## shorted FeCAP made of (111)-oriented Pca21 HfO2 and Ru(0001) electrodes, 6 cation planes thick, hcp Ru strained to fit the film, abrupt single-domain model, polarization counted from cubic fluorite, with 1 O added for each outermost cation at its top interface, polarized away from the top interface, planes counted from the interface that the polarization points away from
r2SCAN+rVV10 results
remark: not checked against measurements
mean cation Bader charge in cation plane 1: 2.64 e
mean cation Bader charge in cation plane 2: 2.66 e
mean cation Bader charge in cation plane 3: 2.66 e
mean cation Bader charge in cation plane 4: 2.66 e
mean cation Bader charge in cation plane 5: 2.66 e
mean cation Bader charge in cation plane 6: 2.53 e